Compound & Theory & Remark & Energy change on exchange with a surface atom [eV] \\
\hline
a single Re adatom on Cu(110) & r²SCAN+rVV10 & the adatom is metastable, as it's lower once it enters or rearranges the surface; functionals disagree on its spin & -0.714 \\